We ran r2SCAN meta-GGA on an O atom (of a hydroxyl; neighbours In at 2.20 Å (which has 5 O), In at 2.25 Å (5 O); H at 0.972 Å; 0.97 Å from the defect) at an O vacancy holding two H (charge +2; as one H on metal and a hydroxyl; the missing O was bonded to 4 In; nearest metals In at 2.1 Å, In at 2.3 Å, In at 2.6 Å, In at 2.6 Å and In at 3.3 Å) in In-Ga-Zn oxide (amorphous, 4:2:3 metal atomic ratio) (remark: not checked against measurements; a learned potential made the glass; without the cell's charged background, about 0.2 eV higher per unit of positive charge; with the core hole its sign may differ) and found that its O 1s binding energy shift in the initial-state approximation, relative to the O mean in the pristine film is 1.20 eV and its initial-state O 1s core-level binding energy shift relative to the same atom in the defect-free structure is 1.87 eV.